First-principles data

[r²SCAN+D3(BJ)] Hf2ZrSe6 (P-31m): lattice parameter a = 6.508 Å, c lattice constant = 6.190 Å, crystal density = 6.743 g cm⁻³, mean nearest-neighbour (NN) spacing = 2.666 Å, average distance between Se and its 3 nearest neighbours = 2.671 Å
[r2SCAN meta-GGA] Co3Fe5B4 (Cm), Mn replacing Fe (Mn_Fe) (site 4 of 5), on 1 of 15 sublattice sites: lattice parameter a = 7.146 Å, unit-cell parameter b = 4.197 Å, c lattice constant = 7.168 Å, doped-site bond distance d_avg, averaged over the 15 nearest neighbours = 2.496 Å, volume change per atom = 0.390 %
[r2SCAN meta-GGA] ordered Hf0.75Ti0.25C (C2/m), Zr replacing Ti (Zr_Ti), on 1 of 6 sublattice sites: lattice parameter a = 5.621 Å, unit-cell parameter b = 3.245 Å, c lattice constant = 21.22 Å, doped-site bond distance d_avg, averaged over the 6 nearest neighbours = 2.302 Å, volume change per atom = 1.056 %
[r2SCAN meta-GGA] Zn4Hg3CdTe8 (Pmm2): lattice parameter a = 4.472 Å, unit-cell parameter b = 8.968 Å, c lattice constant = 12.72 Å